## (101) Ti2RuNi2Al5 surface [P4/mmm], d_slab = 5.7 Å
r²SCAN+rVV10 results
theoretical band gap: 0.00 eV

## Sc2Zn2O5 [P-3m1], (10-10) surface, 11.0 Å film
DFT-HSE06 results
theoretical band gap: 3.46 eV

## Sr3Ca3Sn2Si [P-62c]
DFT-HSE06 results
theoretical band gap: 0.47 eV

## Ca3Au6Si5Ge [Fmm2]
DFT-r2SCAN results
theoretical band gap: 0.00 eV

## Ca4Cu8SiGeAs6 [I-42m]
DFT-HSE06 results
theoretical band gap: 0.00 eV

## Ti7Rh [Immm]
r²SCAN+D3(BJ)+SOC results
theoretical band gap: 0.00 eV

## (100) HfVGe surface [P4/nmm], d_slab = 11.0 Å
rev-vdW-DF2 results
theoretical band gap: 0.00 eV

## (110) MgNi2Al surface [Fm-3m], d_slab = 10.3 Å
DFT-HSE06 results
theoretical band gap: 0.00 eV